Relaxed structures from a DFT study of these cases:
- a 2-atom Bi cluster on bare ZrN(100)
- a single Bi adatom on bare ZrN(100)
- a 3-atom Bi cluster on bare ZrN(100)
- a 4-atom Bi cluster on bare ZrN(100)
- a 5-atom Bi cluster on bare ZrN(100)
- a 6-atom Bi cluster on bare ZrN(100)

They can include metastable forms and reference structures, such as a clean host or a free molecule. Learned potentials proposed many of the starting structures, and made any amorphous part.

A slab (Bi5N52Zr52), relaxed in RPBE with the first 52 atoms held:
109
Lattice="11.6696 0 0 0 11.6696 0 0 0 25.4" pbc="T T F"
N 0 0 2
Zr 2.244 0.449 2
N 4.488 0.898 2
Zr 6.732 1.346 2
N 8.977 1.795 2
Zr 11.221 2.244 2
N 1.795 2.693 2
Zr 4.04 3.142 2
N 6.284 3.591 2
Zr 8.528 4.04 2
N 10.772 4.488 2
Zr 1.346 4.937 2
N 3.591 5.386 2
Zr 5.835 5.835 2
N 8.079 6.284 2
Zr 10.323 6.732 2
N 0.898 7.181 2
Zr 3.142 7.63 2
N 5.386 8.079 2
Zr 7.63 8.528 2
N 9.874 8.977 2
Zr 0.449 9.425 2
N 2.693 9.874 2
Zr 4.937 10.323 2
N 7.181 10.772 2
Zr 9.425 11.221 2
Zr 0 0 4.289
N 2.244 0.449 4.289
Zr 4.488 0.898 4.289
N 6.732 1.346 4.289
Zr 8.977 1.795 4.289
N 11.221 2.244 4.289
Zr 1.795 2.693 4.289
N 4.04 3.142 4.289
Zr 6.284 3.591 4.289
N 8.528 4.04 4.289
Zr 10.772 4.488 4.289
N 1.346 4.937 4.289
Zr 3.591 5.386 4.289
N 5.835 5.835 4.289
Zr 8.079 6.284 4.289
N 10.323 6.732 4.289
Zr 0.898 7.181 4.289
N 3.142 7.63 4.289
Zr 5.386 8.079 4.289
N 7.63 8.528 4.289
Zr 9.874 8.977 4.289
N 0.449 9.425 4.289
Zr 2.693 9.874 4.289
N 4.937 10.323 4.289
Zr 7.181 10.772 4.289
N 9.425 11.221 4.289
Zr 2.232 0.445 6.622
Zr 6.745 1.334 6.607
Zr 11.219 2.231 6.622
N 1.793 2.695 6.634
Zr 4.04 3.141 6.623
Zr 8.528 4.054 6.613
Zr 1.34 4.946 6.616
N 3.59 5.386 6.638
Zr 5.843 5.839 6.617
Zr 10.315 6.775 6.618
Zr 3.131 7.63 6.617
Zr 7.669 8.538 6.616
N 9.873 8.979 6.627
Zr 0.408 9.419 6.623
Zr 4.947 10.323 6.62
Zr 9.43 11.182 6.635
N 4.495 0.897 6.69
N 8.975 1.788 6.715
N 6.289 3.583 6.682
N 10.767 4.5 6.667
N 8.084 6.293 6.676
N 0.89 7.188 6.666
N 5.396 8.086 6.657
N 2.682 9.872 6.668
N 7.185 10.766 6.697
N 11.661 11.659 6.678
N 6.734 1.333 8.833
Zr 1.78 2.692 8.835
Zr 3.576 5.389 8.837
N 10.332 6.751 8.825
Zr 5.359 8.059 8.841
N 7.648 8.529 8.841
N 0.432 9.421 8.837
Zr 4.441 0.896 8.909
Zr 9.015 1.83 8.931
Zr 6.272 3.656 8.905
N 8.543 4.061 8.932
Zr 10.784 4.484 8.85
Zr 0.886 7.197 8.945
Zr 2.708 9.872 8.851
N 9.413 11.201 8.851
N 2.248 0.436 9.012
N 11.206 2.246 9.007
N 4.026 3.154 8.957
N 1.337 4.94 8.989
N 5.836 5.843 9.005
Zr 8.106 6.309 8.96
N 3.136 7.641 8.996
N 4.941 10.307 8.962
Zr 7.214 10.717 9.009
Zr 11.664 11.64 8.95
Zr 9.893 8.961 9.571
Bi 6.74 1.432 11.211
Bi 8.781 6.991 12.043
Bi 0.054 7.748 12.046
Bi 8.1 10.006 12.12
Bi 11.065 10.739 12.076

A slab (Bi5N52Zr52), relaxed in PBEsol with the first 52 atoms held:
109
Lattice="11.6696 0 0 0 11.6696 0 0 0 25.4" pbc="T T F"
N 0 0 2
Zr 2.244 0.449 2
N 4.488 0.898 2
Zr 6.732 1.346 2
N 8.977 1.795 2
Zr 11.221 2.244 2
N 1.795 2.693 2
Zr 4.04 3.142 2
N 6.284 3.591 2
Zr 8.528 4.04 2
N 10.772 4.488 2
Zr 1.346 4.937 2
N 3.591 5.386 2
Zr 5.835 5.835 2
N 8.079 6.284 2
Zr 10.323 6.732 2
N 0.898 7.181 2
Zr 3.142 7.63 2
N 5.386 8.079 2
Zr 7.63 8.528 2
N 9.874 8.977 2
Zr 0.449 9.425 2
N 2.693 9.874 2
Zr 4.937 10.323 2
N 7.181 10.772 2
Zr 9.425 11.221 2
Zr 0 0 4.289
N 2.244 0.449 4.289
Zr 4.488 0.898 4.289
N 6.732 1.346 4.289
Zr 8.977 1.795 4.289
N 11.221 2.244 4.289
Zr 1.795 2.693 4.289
N 4.04 3.142 4.289
Zr 6.284 3.591 4.289
N 8.528 4.04 4.289
Zr 10.772 4.488 4.289
N 1.346 4.937 4.289
Zr 3.591 5.386 4.289
N 5.835 5.835 4.289
Zr 8.079 6.284 4.289
N 10.323 6.732 4.289
Zr 0.898 7.181 4.289
N 3.142 7.63 4.289
Zr 5.386 8.079 4.289
N 7.63 8.528 4.289
Zr 9.874 8.977 4.289
N 0.449 9.425 4.289
Zr 2.693 9.874 4.289
N 4.937 10.323 4.289
Zr 7.181 10.772 4.289
N 9.425 11.221 4.289
Zr 6.746 1.335 6.547
Zr 2.233 0.446 6.557
N 4.493 0.898 6.624
N 8.977 1.79 6.643
Zr 11.221 2.23 6.554
N 1.794 2.696 6.577
Zr 4.041 3.141 6.56
N 6.288 3.585 6.617
Zr 8.527 4.054 6.551
N 10.768 4.497 6.606
Zr 1.341 4.946 6.553
N 3.59 5.385 6.581
Zr 5.842 5.838 6.553
N 8.082 6.293 6.612
Zr 10.314 6.776 6.558
N 0.891 7.187 6.604
Zr 3.13 7.629 6.552
N 5.393 8.086 6.599
Zr 7.669 8.537 6.556
N 9.873 8.978 6.627
Zr 0.407 9.418 6.561
N 2.683 9.872 6.606
Zr 4.946 10.326 6.554
N 7.184 10.767 6.626
Zr 9.43 11.182 6.571
N 11.664 11.66 6.613
N 6.73 1.343 8.718
Zr 1.783 2.694 8.733
Zr 10.781 4.489 8.747
Zr 3.578 5.387 8.735
N 10.34 6.719 8.724
Zr 5.364 8.061 8.739
N 7.618 8.525 8.735
N 0.464 9.428 8.734
Zr 2.704 9.871 8.748
N 9.405 11.229 8.742
Zr 4.435 0.895 8.797
Zr 9.025 1.824 8.814
N 4.027 3.154 8.848
Zr 6.273 3.659 8.791
N 8.541 4.058 8.825
Zr 8.098 6.301 8.836
Zr 0.89 7.193 8.825
N 4.935 10.307 8.844
Zr 0.001 11.648 8.829
N 2.251 0.44 8.888
N 11.21 2.249 8.88
N 1.341 4.939 8.87
N 5.832 5.84 8.883
N 3.138 7.638 8.873
Zr 7.203 10.719 8.874
Zr 9.883 8.967 9.335
Bi 6.759 1.383 11.013
Bi 8.784 7.072 11.791
Bi 11.659 7.802 11.797
Bi 11.01 10.724 11.807
Bi 8.107 10.017 11.873

A slab (Bi5N52Zr52), relaxed in RPBE with the first 52 atoms held:
109
Lattice="11.6696 0 0 0 11.6696 0 0 0 25.4" pbc="T T F"
N 0 0 2
Zr 2.244 0.449 2
N 4.488 0.898 2
Zr 6.732 1.346 2
N 8.977 1.795 2
Zr 11.221 2.244 2
N 1.795 2.693 2
Zr 4.04 3.142 2
N 6.284 3.591 2
Zr 8.528 4.04 2
N 10.772 4.488 2
Zr 1.346 4.937 2
N 3.591 5.386 2
Zr 5.835 5.835 2
N 8.079 6.284 2
Zr 10.323 6.732 2
N 0.898 7.181 2
Zr 3.142 7.63 2
N 5.386 8.079 2
Zr 7.63 8.528 2
N 9.874 8.977 2
Zr 0.449 9.425 2
N 2.693 9.874 2
Zr 4.937 10.323 2
N 7.181 10.772 2
Zr 9.425 11.221 2
Zr 0 0 4.289
N 2.244 0.449 4.289
Zr 4.488 0.898 4.289
N 6.732 1.346 4.289
Zr 8.977 1.795 4.289
N 11.221 2.244 4.289
Zr 1.795 2.693 4.289
N 4.04 3.142 4.289
Zr 6.284 3.591 4.289
N 8.528 4.04 4.289
Zr 10.772 4.488 4.289
N 1.346 4.937 4.289
Zr 3.591 5.386 4.289
N 5.835 5.835 4.289
Zr 8.079 6.284 4.289
N 10.323 6.732 4.289
Zr 0.898 7.181 4.289
N 3.142 7.63 4.289
Zr 5.386 8.079 4.289
N 7.63 8.528 4.289
Zr 9.874 8.977 4.289
N 0.449 9.425 4.289
Zr 2.693 9.874 4.289
N 4.937 10.323 4.289
Zr 7.181 10.772 4.289
N 9.425 11.221 4.289
Zr 2.229 0.444 6.6
Zr 6.769 1.325 6.631
Zr 11.199 2.207 6.633
Zr 4.042 3.147 6.614
Zr 8.533 4.026 6.6
Zr 1.352 4.936 6.613
N 3.591 5.386 6.622
Zr 5.831 5.837 6.615
Zr 10.318 6.747 6.598
Zr 3.141 7.625 6.614
Zr 7.651 8.564 6.631
Zr 0.412 9.447 6.632
Zr 4.951 10.328 6.599
Zr 9.425 11.22 6.61
N 4.491 0.897 6.673
N 8.978 1.792 6.691
N 1.785 2.686 6.658
N 6.292 3.58 6.662
N 10.772 4.485 6.673
N 8.079 6.287 6.677
N 0.89 7.191 6.66
N 5.397 8.087 6.663
N 9.873 8.979 6.689
N 2.689 9.874 6.675
N 7.183 10.773 6.689
N 11.667 11.668 6.692
Zr 1.81 2.704 8.848
Zr 3.592 5.386 8.829
N 9.422 11.218 8.813
N 2.254 0.448 8.935
Zr 4.485 0.903 8.853
N 6.673 1.382 8.865
N 11.26 2.302 8.874
Zr 6.275 3.604 8.855
N 8.531 4.052 8.932
Zr 10.777 4.489 8.852
Zr 8.076 6.281 8.861
N 10.323 6.72 8.93
Zr 0.909 7.166 8.851
Zr 5.37 8.069 8.857
N 7.592 8.473 8.858
N 0.508 9.387 8.867
Zr 2.695 9.871 8.855
N 4.924 10.326 8.93
N 4.042 3.135 8.999
N 1.341 4.934 8.999
N 5.842 5.836 8.999
N 3.141 7.636 8.999
Zr 11.647 -0.001 9.08
Zr 8.978 1.775 9.076
Zr 9.873 8.994 9.082
Zr 7.199 10.774 9.084
Bi 8.06 9.164 11.644
Bi 7.426 0.902 11.674
Bi 10.714 1.514 11.705
Bi 11.421 9.885 11.678
Bi 9.372 11.156 13.71

A slab (Bi5N52Zr52), relaxed in PBEsol with the first 52 atoms held:
109
Lattice="11.6696 0 0 0 11.6696 0 0 0 25.4" pbc="T T F"
N 0 0 2
Zr 2.244 0.449 2
N 4.488 0.898 2
Zr 6.732 1.346 2
N 8.977 1.795 2
Zr 11.221 2.244 2
N 1.795 2.693 2
Zr 4.04 3.142 2
N 6.284 3.591 2
Zr 8.528 4.04 2
N 10.772 4.488 2
Zr 1.346 4.937 2
N 3.591 5.386 2
Zr 5.835 5.835 2
N 8.079 6.284 2
Zr 10.323 6.732 2
N 0.898 7.181 2
Zr 3.142 7.63 2
N 5.386 8.079 2
Zr 7.63 8.528 2
N 9.874 8.977 2
Zr 0.449 9.425 2
N 2.693 9.874 2
Zr 4.937 10.323 2
N 7.181 10.772 2
Zr 9.425 11.221 2
Zr 0 0 4.289
N 2.244 0.449 4.289
Zr 4.488 0.898 4.289
N 6.732 1.346 4.289
Zr 8.977 1.795 4.289
N 11.221 2.244 4.289
Zr 1.795 2.693 4.289
N 4.04 3.142 4.289
Zr 6.284 3.591 4.289
N 8.528 4.04 4.289
Zr 10.772 4.488 4.289
N 1.346 4.937 4.289
Zr 3.591 5.386 4.289
N 5.835 5.835 4.289
Zr 8.079 6.284 4.289
N 10.323 6.732 4.289
Zr 0.898 7.181 4.289
N 3.142 7.63 4.289
Zr 5.386 8.079 4.289
N 7.63 8.528 4.289
Zr 9.874 8.977 4.289
N 0.449 9.425 4.289
Zr 2.693 9.874 4.289
N 4.937 10.323 4.289
Zr 7.181 10.772 4.289
N 9.425 11.221 4.289
Zr 2.234 0.443 6.543
Zr 8.534 4.03 6.543
Zr 10.317 6.742 6.543
Zr 4.947 10.329 6.543
Zr 9.425 11.221 6.542
N -0.001 -0.001 6.617
N 4.492 0.899 6.611
Zr 6.769 1.324 6.574
N 8.978 1.795 6.617
Zr 11.198 2.207 6.575
N 1.787 2.687 6.603
Zr 4.041 3.145 6.552
N 6.29 3.582 6.603
N 10.773 4.484 6.611
Zr 1.35 4.936 6.552
N 3.591 5.386 6.57
Zr 5.832 5.836 6.553
N 8.078 6.288 6.611
N 0.891 7.19 6.603
Zr 3.14 7.627 6.553
N 5.395 8.085 6.603
Zr 7.652 8.565 6.574
N 9.873 8.977 6.617
Zr 0.412 9.448 6.574
N 2.689 9.873 6.611
N 7.182 10.773 6.617
Zr 3.591 5.386 8.726
N 9.425 11.221 8.698
N 2.261 0.449 8.823
Zr 4.486 0.9 8.755
N 6.669 1.389 8.776
N 11.264 2.308 8.776
Zr 1.809 2.7 8.752
Zr 6.277 3.604 8.752
N 8.528 4.057 8.823
Zr 10.774 4.49 8.755
Zr 8.077 6.282 8.755
N 10.324 6.715 8.823
Zr 0.904 7.168 8.752
Zr 5.372 8.072 8.752
N 7.587 8.464 8.775
N 0.513 9.383 8.776
Zr 2.695 9.872 8.755
N 4.92 10.323 8.823
Zr 8.979 1.774 8.914
N 4.04 3.139 8.876
N 1.343 4.937 8.877
N 5.838 5.835 8.875
N 3.142 7.633 8.876
Zr 9.872 8.998 8.914
Zr 7.202 10.774 8.915
Zr 11.648 11.668 8.915
Bi 8.121 9.256 11.448
Bi 7.465 0.86 11.45
Bi 10.727 1.511 11.453
Bi 11.384 9.915 11.451
Bi 9.422 11.218 13.476

A slab (Bi6N52Zr52), relaxed in r2SCAN+rVV10 with the first 52 atoms held:
110
Lattice="11.6696 0 0 0 11.6696 0 0 0 25.4" pbc="T T F"
N 0 0 2
Zr 2.244 0.449 2
N 4.488 0.898 2
Zr 6.732 1.346 2
N 8.977 1.795 2
Zr 11.221 2.244 2
N 1.795 2.693 2
Zr 4.04 3.142 2
N 6.284 3.591 2
Zr 8.528 4.04 2
N 10.772 4.488 2
Zr 1.346 4.937 2
N 3.591 5.386 2
Zr 5.835 5.835 2
N 8.079 6.284 2
Zr 10.323 6.732 2
N 0.898 7.181 2
Zr 3.142 7.63 2
N 5.386 8.079 2
Zr 7.63 8.528 2
N 9.874 8.977 2
Zr 0.449 9.425 2
N 2.693 9.874 2
Zr 4.937 10.323 2
N 7.181 10.772 2
Zr 9.425 11.221 2
Zr 0 0 4.289
N 2.244 0.449 4.289
Zr 4.488 0.898 4.289
N 6.732 1.346 4.289
Zr 8.977 1.795 4.289
N 11.221 2.244 4.289
Zr 1.795 2.693 4.289
N 4.04 3.142 4.289
Zr 6.284 3.591 4.289
N 8.528 4.04 4.289
Zr 10.772 4.488 4.289
N 1.346 4.937 4.289
Zr 3.591 5.386 4.289
N 5.835 5.835 4.289
Zr 8.079 6.284 4.289
N 10.323 6.732 4.289
Zr 0.898 7.181 4.289
N 3.142 7.63 4.289
Zr 5.386 8.079 4.289
N 7.63 8.528 4.289
Zr 9.874 8.977 4.289
N 0.449 9.425 4.289
Zr 2.693 9.874 4.289
N 4.937 10.323 4.289
Zr 7.181 10.772 4.289
N 9.425 11.221 4.289
N 0 0.007 6.639
Zr 2.24 0.489 6.564
Zr 6.715 1.35 6.558
Zr 11.262 2.256 6.57
N 1.798 2.695 6.639
Zr 4.003 3.134 6.58
Zr 8.547 4.044 6.573
N 10.784 4.49 6.648
Zr 1.363 4.9 6.587
Zr 5.83 5.827 6.575
N 8.079 6.277 6.602
Zr 10.328 6.732 6.576
Zr 3.14 7.609 6.562
Zr 7.628 8.527 6.589
N 9.88 8.985 6.602
Zr 0.449 9.439 6.566
Zr 4.929 10.33 6.573
Zr 9.427 11.228 6.566
N 4.483 0.898 6.664
N 8.978 1.799 6.674
N 6.285 3.587 6.681
N 3.592 5.378 6.674
N 0.905 7.178 6.677
N 5.373 8.076 6.663
N 2.693 9.872 6.678
N 7.175 10.783 6.662
N 2.235 0.429 8.744
N 11.198 2.25 8.746
N 6.728 1.347 8.757
N 4.05 3.131 8.769
N 1.359 4.946 8.77
Zr 8.102 6.305 8.78
N 3.14 7.615 8.763
Zr 9.858 8.978 8.777
N 4.926 10.34 8.837
N 9.437 11.232 8.849
Zr 11.661 0 8.883
Zr 9.03 1.808 8.865
Zr 6.309 3.64 8.868
N 8.552 4.049 8.865
Zr 10.791 4.491 8.892
N 5.835 5.811 8.886
N 10.343 6.734 8.925
Zr 0.847 7.2 8.866
Zr 5.428 8.07 8.856
N 0.439 9.443 8.864
Zr 2.681 9.921 8.865
Zr 7.188 10.733 8.855
Zr 4.447 0.906 8.954
Zr 3.569 5.322 8.964
N 7.623 8.537 8.974
Zr 1.772 2.669 9.419
Bi 6.792 1.391 11.079
Bi 3.108 7.678 11.08
Bi 0.375 0.883 11.846
Bi 3.376 1.201 11.91
Bi 0.018 3.859 11.877
Bi 3.021 4.227 11.948

A slab (Bi6N52Zr52), relaxed in r2SCAN+rVV10 with the first 52 atoms held:
110
Lattice="11.6696 0 0 0 11.6696 0 0 0 25.4" pbc="T T F"
N 0 0 2
Zr 2.244 0.449 2
N 4.488 0.898 2
Zr 6.732 1.346 2
N 8.977 1.795 2
Zr 11.221 2.244 2
N 1.795 2.693 2
Zr 4.04 3.142 2
N 6.284 3.591 2
Zr 8.528 4.04 2
N 10.772 4.488 2
Zr 1.346 4.937 2
N 3.591 5.386 2
Zr 5.835 5.835 2
N 8.079 6.284 2
Zr 10.323 6.732 2
N 0.898 7.181 2
Zr 3.142 7.63 2
N 5.386 8.079 2
Zr 7.63 8.528 2
N 9.874 8.977 2
Zr 0.449 9.425 2
N 2.693 9.874 2
Zr 4.937 10.323 2
N 7.181 10.772 2
Zr 9.425 11.221 2
Zr 0 0 4.289
N 2.244 0.449 4.289
Zr 4.488 0.898 4.289
N 6.732 1.346 4.289
Zr 8.977 1.795 4.289
N 11.221 2.244 4.289
Zr 1.795 2.693 4.289
N 4.04 3.142 4.289
Zr 6.284 3.591 4.289
N 8.528 4.04 4.289
Zr 10.772 4.488 4.289
N 1.346 4.937 4.289
Zr 3.591 5.386 4.289
N 5.835 5.835 4.289
Zr 8.079 6.284 4.289
N 10.323 6.732 4.289
Zr 0.898 7.181 4.289
N 3.142 7.63 4.289
Zr 5.386 8.079 4.289
N 7.63 8.528 4.289
Zr 9.874 8.977 4.289
N 0.449 9.425 4.289
Zr 2.693 9.874 4.289
N 4.937 10.323 4.289
Zr 7.181 10.772 4.289
N 9.425 11.221 4.289
N 11.666 0.001 6.627
Zr 2.245 0.442 6.584
N 4.491 0.901 6.612
Zr 6.731 1.361 6.58
Zr 11.207 2.262 6.572
Zr 4.052 3.148 6.571
N 6.287 3.6 6.65
Zr 8.528 4.088 6.59
Zr 1.32 4.951 6.568
Zr 5.874 5.844 6.579
N 8.08 6.286 6.633
Zr 10.294 6.718 6.593
Zr 3.148 7.629 6.572
N 5.391 8.078 6.647
Zr 7.644 8.486 6.582
Zr 0.441 9.403 6.581
N 2.693 9.866 6.615
Zr 4.944 10.319 6.58
N 7.188 10.763 6.647
Zr 9.426 11.208 6.579
N 8.975 1.805 6.666
N 1.792 2.697 6.652
N 10.77 4.489 6.663
N 3.597 5.388 6.672
N 0.894 7.174 6.681
N 9.872 8.967 6.655
N 1.406 4.902 8.717
N 5.823 5.848 8.737
Zr 4.485 0.893 8.783
Zr 8.986 1.793 8.829
N 11.22 2.244 8.846
Zr 1.792 2.688 8.819
N 8.502 4.036 8.767
N 10.29 6.713 8.777
N 7.629 8.527 8.771
Zr 2.699 9.881 8.788
Zr 7.182 10.79 8.809
Zr 0.005 11.649 8.788
N 2.239 0.452 8.933
N 6.737 1.352 8.908
N 4.032 3.15 8.869
Zr 6.279 3.596 8.909
Zr 3.594 5.391 8.854
Zr 0.913 7.193 8.933
N 3.158 7.635 8.861
Zr 5.405 8.089 8.897
Zr 9.855 8.948 8.905
N 0.446 9.406 8.919
N 4.947 10.324 8.909
N 9.427 11.227 8.893
Zr 10.764 4.54 9.018
Zr 8.043 6.272 9.415
Bi 0.94 5.432 11.453
Bi 9.432 4.255 11.785
Bi 9.072 8.377 11.842
Bi 6.461 4.519 11.874
Bi 6.221 7.504 11.898
Bi 10.56 6.381 13.516

A slab (Bi6N52Zr52), relaxed in RPBE with the first 52 atoms held:
110
Lattice="11.6696 0 0 0 11.6696 0 0 0 25.4" pbc="T T F"
N 0 0 2
Zr 2.244 0.449 2
N 4.488 0.898 2
Zr 6.732 1.346 2
N 8.977 1.795 2
Zr 11.221 2.244 2
N 1.795 2.693 2
Zr 4.04 3.142 2
N 6.284 3.591 2
Zr 8.528 4.04 2
N 10.772 4.488 2
Zr 1.346 4.937 2
N 3.591 5.386 2
Zr 5.835 5.835 2
N 8.079 6.284 2
Zr 10.323 6.732 2
N 0.898 7.181 2
Zr 3.142 7.63 2
N 5.386 8.079 2
Zr 7.63 8.528 2
N 9.874 8.977 2
Zr 0.449 9.425 2
N 2.693 9.874 2
Zr 4.937 10.323 2
N 7.181 10.772 2
Zr 9.425 11.221 2
Zr 0 0 4.289
N 2.244 0.449 4.289
Zr 4.488 0.898 4.289
N 6.732 1.346 4.289
Zr 8.977 1.795 4.289
N 11.221 2.244 4.289
Zr 1.795 2.693 4.289
N 4.04 3.142 4.289
Zr 6.284 3.591 4.289
N 8.528 4.04 4.289
Zr 10.772 4.488 4.289
N 1.346 4.937 4.289
Zr 3.591 5.386 4.289
N 5.835 5.835 4.289
Zr 8.079 6.284 4.289
N 10.323 6.732 4.289
Zr 0.898 7.181 4.289
N 3.142 7.63 4.289
Zr 5.386 8.079 4.289
N 7.63 8.528 4.289
Zr 9.874 8.977 4.289
N 0.449 9.425 4.289
Zr 2.693 9.874 4.289
N 4.937 10.323 4.289
Zr 7.181 10.772 4.289
N 9.425 11.221 4.289
Zr 2.241 0.488 6.604
Zr 6.715 1.35 6.6
Zr 11.26 2.255 6.609
N 1.798 2.695 6.645
Zr 4.004 3.135 6.621
Zr 8.546 4.045 6.614
Zr 1.361 4.901 6.629
Zr 5.831 5.827 6.617
N 8.079 6.279 6.627
Zr 10.328 6.732 6.618
Zr 3.14 7.61 6.604
Zr 7.628 8.527 6.628
N 9.878 8.983 6.626
Zr 0.447 9.438 6.607
Zr 4.929 10.329 6.614
Zr 9.428 11.227 6.606
N 0.002 0.008 6.669
N 4.483 0.9 6.694
N 8.979 1.8 6.705
N 6.282 3.585 6.712
N 10.784 4.488 6.676
N 3.59 5.378 6.703
N 0.906 7.176 6.708
N 5.374 8.075 6.692
N 2.692 9.874 6.708
N 7.175 10.783 6.689
N 2.234 0.447 8.823
N 6.726 1.347 8.829
N 11.215 2.252 8.821
N 4.03 3.13 8.848
N 1.36 4.927 8.847
Zr 8.103 6.303 8.833
N 3.14 7.616 8.836
Zr 9.86 8.979 8.829
Zr 11.661 0.003 8.942
Zr 9.027 1.807 8.921
Zr 6.312 3.638 8.925
N 8.551 4.05 8.946
Zr 10.791 4.491 8.948
Zr 0.848 7.203 8.924
Zr 5.426 8.069 8.912
N 0.439 9.443 8.946
Zr 2.681 9.918 8.919
N 4.925 10.339 8.913
Zr 7.188 10.735 8.909
N 9.437 11.23 8.927
Zr 4.447 0.909 9.018
Zr 3.567 5.325 9.024
N 5.837 5.812 8.967
N 10.341 6.736 9.008
N 7.625 8.535 9.047
Zr 1.767 2.672 9.546
Bi 6.795 1.388 11.213
Bi 3.116 7.68 11.216
Bi 0.347 0.849 12.005
Bi 11.639 3.871 12.042
Bi 3.402 1.19 12.072
Bi 3.014 4.267 12.115

A slab (Bi6N52Zr52), relaxed in PBEsol with the first 52 atoms held:
110
Lattice="11.6696 0 0 0 11.6696 0 0 0 25.4" pbc="T T F"
N 0 0 2
Zr 2.244 0.449 2
N 4.488 0.898 2
Zr 6.732 1.346 2
N 8.977 1.795 2
Zr 11.221 2.244 2
N 1.795 2.693 2
Zr 4.04 3.142 2
N 6.284 3.591 2
Zr 8.528 4.04 2
N 10.772 4.488 2
Zr 1.346 4.937 2
N 3.591 5.386 2
Zr 5.835 5.835 2
N 8.079 6.284 2
Zr 10.323 6.732 2
N 0.898 7.181 2
Zr 3.142 7.63 2
N 5.386 8.079 2
Zr 7.63 8.528 2
N 9.874 8.977 2
Zr 0.449 9.425 2
N 2.693 9.874 2
Zr 4.937 10.323 2
N 7.181 10.772 2
Zr 9.425 11.221 2
Zr 0 0 4.289
N 2.244 0.449 4.289
Zr 4.488 0.898 4.289
N 6.732 1.346 4.289
Zr 8.977 1.795 4.289
N 11.221 2.244 4.289
Zr 1.795 2.693 4.289
N 4.04 3.142 4.289
Zr 6.284 3.591 4.289
N 8.528 4.04 4.289
Zr 10.772 4.488 4.289
N 1.346 4.937 4.289
Zr 3.591 5.386 4.289
N 5.835 5.835 4.289
Zr 8.079 6.284 4.289
N 10.323 6.732 4.289
Zr 0.898 7.181 4.289
N 3.142 7.63 4.289
Zr 5.386 8.079 4.289
N 7.63 8.528 4.289
Zr 9.874 8.977 4.289
N 0.449 9.425 4.289
Zr 2.693 9.874 4.289
N 4.937 10.323 4.289
Zr 7.181 10.772 4.289
N 9.425 11.221 4.289
Zr 2.24 0.488 6.546
Zr 6.716 1.349 6.542
Zr 3.14 7.611 6.545
Zr 0.448 9.439 6.548
Zr 9.427 11.228 6.548
N 0 0.007 6.605
N 4.483 0.898 6.623
N 8.979 1.8 6.637
Zr 11.261 2.255 6.552
N 1.798 2.695 6.623
Zr 4.005 3.134 6.558
N 6.285 3.587 6.641
Zr 8.546 4.045 6.554
N 10.783 4.489 6.611
Zr 1.361 4.901 6.566
N 3.591 5.378 6.63
Zr 5.832 5.827 6.553
N 8.08 6.28 6.574
Zr 10.327 6.732 6.552
N 0.904 7.178 6.639
N 5.376 8.075 6.626
Zr 7.629 8.527 6.561
N 9.878 8.983 6.574
N 2.692 9.874 6.64
Zr 4.929 10.329 6.555
N 7.176 10.781 6.625
N 2.236 0.427 8.726
N 6.731 1.347 8.723
N 11.196 2.251 8.728
N 4.053 3.132 8.742
N 1.359 4.95 8.744
Zr 8.102 6.304 8.733
N 3.14 7.619 8.727
Zr 9.859 8.979 8.731
Zr 11.66 -0.001 8.824
Zr 9.029 1.808 8.81
Zr 6.309 3.642 8.811
N 8.549 4.052 8.838
Zr 10.788 4.494 8.828
Zr 0.844 7.2 8.81
Zr 5.43 8.07 8.8
N 0.437 9.44 8.838
Zr 2.68 9.92 8.809
N 4.927 10.334 8.813
Zr 7.188 10.732 8.799
N 9.435 11.229 8.824
Zr 4.45 0.904 8.88
Zr 3.575 5.327 8.885
N 5.843 5.816 8.852
N 10.337 6.739 8.882
N 7.627 8.535 8.917
Zr 1.778 2.675 9.334
Bi 6.759 1.388 11.021
Bi 3.112 7.643 11.021
Bi 0.421 0.919 11.769
Bi 3.411 1.251 11.833
Bi 0.057 3.875 11.793
Bi 3.035 4.263 11.86
